Computed values

Task: estimate the DFT-r2SCAN result for GdB3O6 (gadolinium metaborate) in P-1, #2 (remark: without LO-TO splitting).
Answer: highest phonon wavenumber at q = 0 (without LO–TO splitting) 1533 cm^-1

Q: What does DFT-r2SCAN give for ZrScAcBaO6 in P1, #1 (remark: without LO-TO splitting)?
A: The highest phonon wavenumber at q = 0 (without LO–TO splitting) is 739 cm^-1.

Q: What does r2SCAN+rVV10 give for Zr3SeS5 in Pmn2_1, #31 (remark: without LO-TO splitting)?
A: The highest phonon wavenumber at q = 0 (without LO–TO splitting) is 404 cm^-1.

Task: estimate the r2SCANh result for Ti7La4Pb4O24 in P3, #143 (remark: without LO-TO splitting).
Answer: highest phonon wavenumber at q = 0 (without LO–TO splitting) 811 cm^-1